First-principles data

1. GaInCs2Se4 (C2): PET-MAD-S 1.6 (machine-learned potential) bulk elastic modulus 13 GPa
2. ScTaO4 (Cmmm): revTPSS volume 12.1 Å³ per atom